Calculated properties

Ca3Mg2Ge2WO12 (space group I41/acd) was studied in r²SCAN, where its cell volume per atom equals 12 Å³ per atom. Ga2Al2GeSb2Te (space group C2) was studied in G0W0 with spin-orbit coupling, where its theoretical band gap Eg equals 1.3 eV. Within r2SCANh, CuMg31Ti7NbN32 (space group P1) is found to have a cell volume per atom of 12 Å³ per atom. Within r²SCAN, Tb6ThSe8 (space group C2/m) is found to have a modulus of rigidity of 34 GPa and an E-modulus of 89 GPa.